Computed values

Task: estimate the scalar-relativistic CCSD(T) result for a neutral Mn atom interacting with a neutral Tc atom in vacuum (lowest electronic state found, head-on collision, by centre-of-mass energy) (remark: not checked against measurements).
Answer: minimum internuclear distance at a collision energy of 100 eV 0.997 Å, minimum internuclear distance at a collision energy of 300 eV 0.796 Å, minimum internuclear distance at a collision energy of 1000 eV 0.596 Å and minimum internuclear distance at a collision energy of 3000 eV 0.4148 Å